DFT results

bare α-quartz SiO2(0001), closed by siloxane bridges, band of the Si-N stretch of N bonded to two C and Si (mixed with the symmetric N-C stretch of CH3 bonded to N; motion of the slab's own bonds; one mode per cell) at the reacting site after the step SiMe3(NMe2) → SiMe3* + NMe2*, 1.4 nm² cell
functional: rev-vdW-DF2
remark: not checked against measurements; the product may have lower forms; less sure, as it couples to atoms that were held
absolute IR intensity A per cell (E-field perpendicular to the surface): 15 km/mol